Simulation summary

When CH3CH2OH* dissociation to CH2CH2OH* + H* on CO/Ir(111) with 7.8 CO species/nm² (slab cell with a surface area of 1.03 nm²) is calculated with rev-vdW-DF2 (remark: this method missed its lab check on clean surfaces' barriers; the layer rearranges into a higher form than its reference, and a lower one may exist; the barrier may be too high, as the path starts above the reactants' lowest state), the activation barrier relative to the adsorbed reactant is 1.19 eV and the reverse activation barrier from the separately adsorbed products is 0.82 eV.